{"compound": "GaAlSeS", "system": "sheet, two layers, turned 180°, Se over Se", "method": "r2SCAN+D3(BJ)", "remark": "doubtful", "E_vac − E_CBM [eV]": 3.3}
{"compound": "Sc4CoZnAlGa", "space_group": "R-3m", "system": "2 + 2 superlattice", "method": "PBEsol", "theoretical density [g/cm3]": 4.762, "average nearest-neighbor distance ⟨dNN⟩ [angstrom]": 2.773, "cell parameter a [angstrom]": 4.631, "c [angstrom]": 45.15, "Ga–neighbour distance averaged over the 14 closest atoms [angstrom]": 3.020, "Al–neighbour distance averaged over the 14 closest atoms [angstrom]": 3.020}
{"compound": "PrNi2In", "space_group": "Pmma", "method": "HISS", "density of states within about 0.4 eV of the Fermi energy [states/eV per atom]": 0.387, "spin polarization near EF [%]": 10.69, "maximum spin magnetic moment on a single atom [μB]": 1.992}
{"compound": "monoclinic Cd2Cs2LaS6Sc", "space_group": "C2/m", "system": "SL with (m, n) = (1, 1)", "method": "PBEsol", "remark": "doubtful: two programs disagree under PBEsol", "direction-averaged hole mass mh (harmonic mean) [m_e]": 1.036}
{"compound": "Sb2S2Te", "system": "sheet, two layers, parallel, S over Sb", "method": "r2SCAN+rVV10", "interlayer binding energy Eb of the two sheets [J/m²]": 0.276}
{"compound": "cubic Cd3Nb", "space_group": "Pm-3m", "method": "PET-OMat-S (machine-learned potential)", "E_f [eV per atom]": 0.1}
{"compound": "trigonal ordered BaAl0.5Ga0.5SnH", "space_group": "P3m1", "system": "SL with (m, n) = (1, 1)", "method": "HSE06", "remark": "doubtful", "electron effective mass m* [m_e]": 0.30}
{"compound": "trigonal HfNbSSeTe2", "space_group": "P3m1", "system": "SL with (m, n) = (2, 2)", "method": "rMGGAC", "density of states within about 0.4 eV of the Fermi energy [states/eV per atom]": 0.434}
{"compound": "tetragonal Si2WZr2", "space_group": "P4/mbm", "method": "r2SCAN", "cell parameter a [angstrom]": 6.698, "c [angstrom]": 3.796, "theoretical density [g/cm3]": 8.238, "average nearest-neighbor distance ⟨dNN⟩ [angstrom]": 2.562, "Si–neighbour distance averaged over the 9 closest atoms [angstrom]": 2.689}
{"compound": "L21 Ru2SiV", "method": "TM", "remark": "not the ground state", "calculated electronic band gap [eV]": 0.0}
{"compound": "tetragonal Bi2Ga2Sn", "space_group": "I4/mmm", "method": "HSE06", "remark": "doubtful: it includes the strain energy of another functional's geometry", "E_f [eV per atom]": 0.2}
{"compound": "Pb2SeS", "space_group": "P-3m1", "system": "3 + 3 superlattice", "method": "PBEsol", "GH [GPa]": 31.55, "E_VRH [GPa]": 79.83, "ν_VRH": 0.265, "speed of sound (longitudinal, polycrystalline) [km/s]": 3.493, "polycrystalline transverse sound velocity [km/s]": 1.974, "Debye temperature from elastic constants [K]": 218.0}
{"compound": "Be8CoIrAl2", "space_group": "P-4m2", "system": "1 + 1 superlattice", "method": "r2SCAN", "direction-averaged hole mass mh (harmonic mean) [m_e]": 0.299, "median energy of optical transitions [eV]": 2.975}
{"compound": "hexagonal SnTi3", "method": "HSE06", "calculated electronic band gap [eV]": 0.0}
{"compound": "Sr3MgSe2S2", "space_group": "P4mm", "system": "2 + 2 superlattice", "method": "DD-r2SCANH", "calculated electronic band gap [eV]": 3.6}
{"compound": "monoclinic Ba2MgS2Se2Sr", "space_group": "Pm", "system": "SL with (m, n) = (1, 1)", "method": "HSE06", "calculated electronic band gap [eV]": 2.8}